ferroelectric orthorhombic hafnium oxide, tungsten at the hafnium position (W$_\text{Hf}$), lowest-energy structure taken separately for each charge / HSE06 hybrid DFT (remark: it may have changed its form; not checked against measurements) / formation energy at +2% (001) biaxial strain relative to the unstrained crystal, charge state +2, Fermi level at the valence band maximum -75 meV
IGZO [P2/m, no. 10], lithium–vacancy complex (Li$_\text{Zn}$–Vac$_\text{O}$), cation-ordered supercell, global-minimum configuration found per charge state / HSE06 hybrid DFT (remark: a charge isn't stable at this strain; not checked against measurements) / formation energy at +2% (001) biaxial strain relative to the unstrained crystal, charge state -1, Fermi level at the valence band maximum -54 meV
α-quartz SiO2 [P3221], As on Si's site next to a vacancy of O, in its lowest form at each charge / HSE06 hybrid DFT (remark: the supercell may bias an open shell's anisotropy; it may have changed its form; not checked against measurements) / change in defect formation energy at +2% biaxial strain in the (001) plane for charge state 0 -40 meV
α-Al2O3 [R-3c], Zn on Al's site, in its lowest form at each charge / HSE06 hybrid DFT (remark: the supercell may bias an open shell's anisotropy; it may have changed its form; not checked against measurements) / formation energy at +2% (001) biaxial strain relative to the unstrained crystal, charge state +1, Fermi level at the valence band maximum -204 meV / ΔE$_{form}$ (+1% strain, uniaxial stress ∥ [100], q = +1, E$_F$ at VBM, most stable orientation) -34 meV
HfZrO4 [Pc], N on O's site next to a vacancy of O, an ordered alloy, in its lowest form at each charge / HSE06 hybrid DFT (remark: the supercell may bias an open shell's anisotropy; a charge isn't stable at this strain; not checked against measurements) / change in defect formation energy at +2% biaxial strain in the (001) plane for charge state 0 71 meV
4H-silicon carbide, fluorine–vacancy complex (F$_\text{C}$–Vac$_\text{Si}$), lowest-energy structure taken separately for each charge / HSE06 hybrid DFT (remark: it may have changed its form; not checked against measurements) / change in defect formation energy at +2% biaxial strain in the (001) plane for charge state 0 -306 meV
diamond cubic silicon [Fd$\bar{3}$m, no. 227], tellurium on a lattice site (Te$_\text{Si}$), lowest-energy structure taken separately for each charge / HSE06 hybrid DFT (remark: a charge isn't stable at this strain) / change in defect formation energy at +2% biaxial strain in the (001) plane for charge state 0 -243 meV